Hf$_{3}$TaSiGe [Ama2] | PBEsol | density of states within about 0.4 eV of the Fermi energy: 0.412 states/eV per atom | energy relative to the C2 ordering: -1.121 meV atom⁻¹
Mn$_{2}$CuSi [F-43m] | PBEsol (remark: doubtful) | volume per atom: 11.4 Å³/atom
Sn$_{2}$CuIn$_{2}$ [C2/m] | PBEsol | ΔH$_{f}$: 0.02 eV per atom
V$_{2}$Bi$_{5}$O$_{12}$ [C2/m], FM spin arrangement | HSE12s | computed energy band gap: 0.85 eV